{"formula": "the aqueous cleavage of the Si-Sn bond of SiF3-SnH3 (a cluster model of SiGeSn) by F⁻", "case": "3 further explicit waters, etchant at 1 mol/L, associative path", "xc": "ωB97M-V/C-PCM//B3LYP-D4", "remark": "this method missed its lab check; the change with temperature is unreliable; rough, as its top isn't a saddle", "per-bond log10 TST rate (rate in s⁻¹) for 1 M etchant at T = 80 °C": 7.1}
{"formula": "aqueous cleavage of the Si-H bond of Si(AsH2)(SiH3)(OH)-H (a cluster model of silicon with arsenic) by OH⁻", "case": "3 further explicit waters, etchant at 1 mol/L, associative path", "xc": "ωB97M-V/C-PCM//B3LYP-D4", "remark": "this method missed its lab check; the change with temperature is unreliable", "per-bond log10 TST rate (rate in s⁻¹) for 1 M etchant at T = 80 °C": 5.3}
{"formula": "cleavage of the Si–O bond in Si(CH3)3-OH, a molecular model of low-k organosilicate glass, by aqueous HF", "case": "3 further explicit waters, etchant at 1 mol/L, direct path with no adduct", "xc": "PBE0-D3(BJ)/SMD//B3LYP-D4", "remark": "this method missed its lab check; the change with temperature is unreliable", "per-bond log10 TST rate (rate in s⁻¹) for 1 M etchant at T = 80 °C": -3.2}
{"formula": "the aqueous cleavage of the Si-O bond of Si(OH)3-OTi(OH)3 (a cluster model of a silicate of Ti) by water (helped by H3PO4)", "case": "3 further explicit waters, etchant at 1 mol/L, associative path", "xc": "LC-ωPBE-D3(BJ)/SMD//B3LYP-D4", "remark": "this method missed its lab check; the change with temperature is unreliable; the metal has fewer neighbors than in many solids, so may react far more easily than its film; the metal may hold too few waters; forms with a further bridge, which can be much lower, were left out", "per-bond log10 TST rate (rate in s⁻¹) for 1 M etchant at T = 80 °C": -1.4, "per-bond log10 TST rate (rate in s⁻¹) for 1 M etchant at T = 160 °C": -1.1}
{"formula": "H3PO4-induced splitting of the Si–N bond in a water-solvated silicon nitride cluster (Si(NH2)2(OH)-N(SiH3)2)", "case": "3 further explicit waters, etchant at 1 mol/L, associative path", "xc": "LC-ωPBE-D3(BJ)/SMD//B3LYP-D4", "remark": "this method missed its lab check; the change with temperature is unreliable; probably overstates the barrier, as another protonated group would leave first; ωB97M-V's Si-N barriers are far below those from measured etch rates", "per-bond log10 TST rate (rate in s⁻¹) for 1 M etchant at T = 80 °C": 5.4, "per-bond log10 TST rate (rate in s⁻¹) for 1 M etchant at T = 160 °C": 6.8}
{"formula": "aqueous Si(SiH3)(OH)2-H + HF2⁻ reaction (Si-H cleavage, Si cluster model)", "case": "3 further explicit waters, etchant at 1 mol/L, associative path", "xc": "PBE0-D3(BJ)/SMD//B3LYP-D4", "remark": "this method missed its lab check; the change with temperature is unreliable", "per-bond log10 TST rate (rate in s⁻¹) for 1 M etchant at T = 80 °C": 3.9}
{"formula": "the aqueous cleavage of the Si-N bond of Si(NH2)2F-NH2 (a cluster model of silicon nitride) by water (helped by H3PO4)", "case": "3 further explicit waters, etchant at 1 mol/L, associative path", "xc": "PBE0-D3(BJ)/SMD//B3LYP-D4", "remark": "this method missed its lab check; the change with temperature is unreliable; ωB97M-V's Si-N barriers are far below those from measured etch rates", "per-bond log10 TST rate (rate in s⁻¹) for 1 M etchant at T = 80 °C": -1.6, "per-bond log10 TST rate (rate in s⁻¹) for 1 M etchant at T = 160 °C": 1.0}
{"formula": "the aqueous cleavage of the Ge-O bond of Ge(OH)2F-OSiH3 (a cluster model of SiGe's oxide) by HF", "case": "3 further explicit waters, etchant at 1 mol/L, associative path", "xc": "PBE0-D3(BJ)/SMD//B3LYP-D4", "remark": "this method missed its lab check; the change with temperature is unreliable", "per-bond log10 TST rate (rate in s⁻¹) for 1 M etchant at T = 80 °C": 5.7}
{"formula": "HF2⁻-mediated Si–O bond scission in the SiO2 model cluster Si(OH)3-OSi(OH)3 in water", "case": "3 further explicit waters, etchant at 1 mol/L, associative path", "xc": "DLPNO-CCSD(T)/CBS//B3LYP-D4 plus ωB97M-V/SMD solvation", "remark": "this method missed its lab check; the change with temperature is unreliable", "per-bond log10 TST rate (rate in s⁻¹) for 1 M etchant at T = 80 °C": 3.9}
{"formula": "the aqueous oxidation of the Si-Si bond of SiF-Si under the dimer of a nine-atom cage cut from Si(100) and capped with H (a cluster model of silicon) by HO2⁻", "case": "3 further explicit waters, etchant at 1 mol/L, multistep oxidation", "xc": "ωB97M-V/C-PCM//B3LYP-D4", "remark": "this method missed its lab check; the change with temperature is unreliable", "per-bond log10 TST rate (rate in s⁻¹) for 1 M etchant at T = 80 °C": 7.5}
{"formula": "Si-F hydrolysis of Si(OSiH3)3-F (fluorinated SiO2 cluster model, aqueous, H3PO4-assisted)", "case": "3 further explicit waters, etchant at 1 mol/L, associative path", "xc": "ωB97M-V/C-PCM//B3LYP-D4", "remark": "this method missed its lab check; the change with temperature is unreliable", "per-bond log10 TST rate (rate in s⁻¹) for 1 M etchant at T = 80 °C": -1.1, "per-bond log10 TST rate (rate in s⁻¹) for 1 M etchant at T = 160 °C": -0.6}
{"formula": "the aqueous oxidation of the Ge-Si bond of GeH(SiH3)F-SiH3 (a cluster model of SiGe) by HO2⁻", "case": "3 further explicit waters, etchant at 1 mol/L, multistep oxidation", "xc": "PBE0-D3(BJ)/SMD//B3LYP-D4", "remark": "this method missed its lab check; the change with temperature is unreliable; ωB97M-V's barriers for Ge and SiGe are far above those from measured etch rates", "per-bond log10 TST rate (rate in s⁻¹) for 1 M etchant at T = 80 °C": 7.5}
{"formula": "H2O2 oxidation of the Si–H bond of the Si model cluster SiH(SiH3)2–H in water", "case": "3 further explicit waters, etchant at 1 mol/L, multistep oxidation", "xc": "ωB97M-V/C-PCM//B3LYP-D4", "remark": "this method missed its lab check; the change with temperature is unreliable", "per-bond log10 TST rate (rate in s⁻¹) for 1 M etchant at T = 80 °C": -10.5}
{"formula": "the aqueous cleavage of the Y-O bond of YF2(H2O)-OY(OH)2(H2O) (a cluster model of Y2O3) by H2O2 (keeping its O-O bond)", "case": "3 further explicit waters, etchant at 1 mol/L, a path on which the metal first binds the new group", "xc": "LC-ωPBE-D3(BJ)/SMD//B3LYP-D4", "remark": "this method missed its lab check; the change with temperature is unreliable; the metal has fewer neighbors than in many solids, so may react far more easily than its film; the metal may hold too few waters; ωB97M-V's barriers on metals are below measured ones; forms with a further bridge, which can be much lower, were left out", "per-bond log10 TST rate (rate in s⁻¹) for 1 M etchant at T = 80 °C": 7.0}
{"formula": "HF-induced splitting of the Si–N bond in a water-solvated silicon nitride cluster (Si(NH2)2F-NHSiH3)", "case": "6 further explicit waters, etchant at 1 mol/L, associative path", "xc": "LC-ωPBE-D3(BJ)/SMD//B3LYP-D4", "remark": "this method missed its lab check; the change with temperature is unreliable; probably overstates the barrier, as another protonated group would leave first; ωB97M-V's Si-N barriers are far below those from measured etch rates", "per-bond log10 TST rate (rate in s⁻¹) for 1 M etchant at T = 80 °C": 4.0}
{"formula": "attack of aqueous F⁻ that breaks the Si–Si bond of the SiGe cluster model SiH(GeH3)2-SiH3", "case": "3 further explicit waters, etchant at 1 mol/L, associative path", "xc": "PBE0-D3(BJ)/SMD//B3LYP-D4", "remark": "this method missed its lab check; the change with temperature is unreliable", "per-bond log10 TST rate (rate in s⁻¹) for 1 M etchant at T = 80 °C": -6.8}